Computed values

optB88-vdW//rev-vdW-DF2 predicts that MoO2Cl2* dissociation to MoO2Cl* + Cl* on H/Mo(110) with 5.3 H atoms/nm² (supercell area of 1.12 nm²) (remark: the same calculation in rev-vdW-DF2 missed its lab check on clean surfaces' barriers) has a TS energy vs. gas-phase reactant of -4.43 eV and a ΔE_TS relative to the clean surface (gas-phase reference for both) of 0.04 eV.

rev-vdW-DF2 gives the reaction Ru(acac)3* → Ru(CH3C(O)CHC(CH2)O)(acac)2* + H* on Ru(10-11) (acac: acetylacetonate) (remark: this method missed its lab check; the barrier may be far too high, as the path may not begin at the reactant's lowest pose) a TS energy vs. gas-phase reactant of -5.06 eV.